Simulation summary

| formula | symmetry | system | functional | remark | result |
|---|---|---|---|---|---|
| electron-impact cracking of RuO2(OH)2 gas to RuO2(OH)⁺ + OH + 2e⁻ | - | - | PBE0-D3(BJ)//ωB97X-D3(BJ) | not checked against measurements | thermochemical threshold energy at 0 K 12.85 eV |
| W (110), bare | - | reaction Mo(NMe2)4 → C8H23MoN4* + H* (by C-H scission; Mo(NMe2)4 = tetrakis(dimethylamido)molybdenum) at a full inhibitor layer of acetic acid (bound by AcOH → C2H3O2* + ½ H2; 7.4 per nm²), surface cell area 1.48 nm² | r²SCAN+rVV10 | not checked against measurements; from a constrained structure, not a true saddle; the inhibitors move aside, over an unknown barrier | transition-state energy (relative to the separated reactants) 4.11 eV; activation barrier (from the adsorbed state) 4.66 eV; shift of the transition-state energy by the inhibitor (inhibited less uninhibited surface, each at its best site) 8.50 eV |
| hafnon (hafnium(IV) silicate) | - | substitutional phosphorus impurity at the silicon site paired with a hafnium-site vacancy (PSi–VHf), charge -1, C1 symmetry, atom: the defect's P, with 4 O as neighbours | r2SCAN | further local modes may be missing | single-atom (Einstein) wavenumber (stiffest axis, with all other atoms held) 830 cm-1; single-atom (Einstein) wavenumber (middle axis, with all other atoms held) 724 cm-1; single-atom (Einstein) wavenumber (softest axis, with all other atoms held) 667 cm-1 |
| a-InGaZnO4 | - | In atom (neighbours O at 2.04, 2.08, 2.11, 2.14 and 2.19 Å; nearest metal Ga at 2.93 Å; 3.88 Å from the defect) at an O vacancy (charge +2; the missing O was bonded to 1 In and 2 Ga; nearest metals In at 2.1 Å, Ga at 2.6 Å, Ga at 2.7 Å, Ga at 2.8 Å and Zn at 3.0 Å) | r2SCAN | not checked against measurements; a learned potential made the glass; includes a lasting rearrangement of the glass; without the cell's charged background, about 0.2 eV higher per unit of positive charge; with the core hole its sign may differ | initial-state In 1s binding-energy shift (relative to its element's mean in the defect-free film) -0.23 eV; initial-state In 1s binding-energy shift (relative to the same atom without the defect) -0.48 eV |
| zinc-blende Si0.5Ge0.5 | F-43m | substitutional rhodium impurity at the silicon site (RhSi), ordered alloy, ground-state structure in each charge state | HSE06 | the same atoms are lower as another defect; not checked against measurements | relaxation volume (charge 0) -1.5 Å³; slope of the formation energy with tensile biaxial strain in the (001) plane (charge 0, minimum over orientations) -30 meV/%; slope of the formation energy with tensile biaxial strain in the (001) plane (charge 0, maximum over orientations) 30 meV/%; slope of the formation energy with tensile strain under uniaxial stress along [110] (charge 0, minimum over orientations) -61 meV/%; slope of the formation energy with tensile strain under uniaxial stress along [110] (charge 0, maximum over orientations) 32 meV/% |
| FSG dielectric (SiOF) with [F] = 7 at.% (Si36F8O68) | - | one Xe atom, most stable site in a single supercell, center 3.01 Å from the nearest unperturbed host atom, shortest guest–host distance d(Xe–F) = 3.14 Å | r²SCAN+rVV10 | not checked against measurements; the glass is a bond-switching model | solution energy (from the free gas, negative if bound) -0.30 eV; zero-point correction to the solution energy 0.01 eV |
| gas-phase bond cleavage in MnOCl⁻ yielding MnO + Cl⁻ | - | - | ωB97M-V//ωB97X-D3(BJ) | not checked against measurements | dissociation energy at 0 K 2.89 eV |
| L12 Al3Lu | - | - | PBEsol | not checked against measurements | Fermi surface area summed over both spins 24.3 Å⁻²; mean Fermi velocity 9.58 ×10⁵ m/s; density of states at the Fermi level 0.324 states/(eV atom) |
| an extra Mo atom in amorphous Ru70Ta30 | - | relaxed from the largest voids, mean over sites | r2SCAN | a learned potential made the glass | Bader charge of Mo (at the easiest hop's saddle) 0.55 e; Bader volume of Mo (at the easiest hop's saddle) 14.3 Å³; magnetic moment of Mo (at the easiest hop's saddle) 0.0 μB; distance from Mo to its nearest atom (at the easiest hop's saddle) 2.41 Å |
| dissociation step *CCHCC → *CCHC + *C on the (211) facet of Rh | - | - | r²SCAN+rVV10//rev-vdW-DF2 | the same calculation in rev-vdW-DF2 missed its lab check; the slab's lower magnetic state isn't used | activation barrier from the adsorbed reactant 0.92 eV |
| the gas-phase reaction SiMe3(NEt2) + NH3 → SiMe2(NH2)(NEt2) + CH4 | - | - | PBE0-D3(BJ) | - | reaction enthalpy at 298 K -61.8 kJ/mol; reaction entropy at 298 K and 1 bar -11 J/(mol K) |
| gas-phase reaction Cu(hfac)(PH3) → Cu(hfac) + PH3 | - | hfac: hexafluoroacetylacetonato | PBE0-D3(BJ) | - | Cu-P distance to the leaving ligand in the reactant 2.119 Å; total Wiberg-Mayer bond order to the leaving ligand 0.54; relaxed force constant of the bond that breaks 166 N/m; Bader charge on the leaving ligand in the reactant 0.19 e; electronic dissociation energy to unrelaxed fragments 176 kJ/mol |
| β-Si3N4(0001) slab terminated by 6.0 NH2 and 6.0 NH per square nanometer of surface | - | surface N atom (bonded to 2 H and Si, and to Hf of the adsorbate; donating an H bond to N; 0.1 Å above the adsorbate-free surface's top heavy atom; one of 3 alike) beside the adsorbed product of the step Hf-N-H* + BCl3 → Hf-N-BCl2* + HCl (earlier: HfCl4 binds at N-H and loses Cl as HCl, then NH3 replaces the grafted group's Cl with NH2, releasing HCl (three times)), surface concentration Γ = 0.67 nm⁻² | PBEsol ΔSCF on r²SCAN+rVV10 geometries | its lab check passed, but had no case like this; the product may have lower forms | core-level N 1s binding energy (from the vacuum level of the adsorbate-free surface, calibrated to one measured line) 402.23 eV; core-level N 1s binding-energy shift (relative to the substrate's own line) 1.68 eV |
| one Si atom adsorbed on bare NiSi(010) (Pnma, b < a and b < c) | - | - | RPBE | not checked against measurements; the thin slab distorts; the surface is metastable, as it has a lower form | adsorption energy from the free atom (negative if bound) -4.784 eV |
| elementary step AlH(CH3)2F* + * → AlH(CH3)F* + CH3* on Al-terminated Al3Ta(110) | - | - | RPBE//rev-vdW-DF2 | - | activation barrier from the adsorbed reactant 1.19 eV |
| H atom transfer from adsorbed CH2NH2 to the Al-terminated Al3Ti(110) surface, leaving CHNH2* | - | - | harmonic transition-state theory on RPBE//rev-vdW-DF2 | - | log10 of the forward rate constant in s⁻¹ (200 °C) 0.9; log10 of the forward rate constant in s⁻¹ (300 °C) 3.0; log10 of the forward rate constant in s⁻¹ (400 °C) 4.4; log10 of the backward rate constant in s⁻¹ (300 °C, per site at unit coverages) 10.9 |